compound & space group & theory & unscreened Drude plasma energy [eV] & smallest principal Drude plasma energy ħω_p [eV] & energy of the lowest-lying plasmon [eV] & plasmonic quality factor −ε$_{1}$/ε$_{2}$ at 633 nm & solar absorptance α$_{s}$ (opaque) [%] & visible transmittance T$_{vis}$ at a film thickness of 10 nm [%] \\
\hline
Pt$_{3}$Ca$_{3}$Si & C2/m, monoclinic & r2SCAN meta-GGA & 3.36 & 2.27 & 10.51 & 0.21 & 44 & 36 \\
CaPd6Ga12 & R-3m & r2SCAN meta-GGA & 2.85 & 2.78 & 14.52 & 0.24 & 35 & 15 \\
In$_{3}$Pt$_{3}$Sr & Pmmn, orthorhombic & r2SCAN meta-GGA & 4.75 & 3.36 & 11.58 & 0.74 & 32 & 35 \\
MnPt6Sn & P4/mmm & r2SCAN meta-GGA & 4.53 & 4.43 & 23.41 & 0.07 & 39 & 15 \\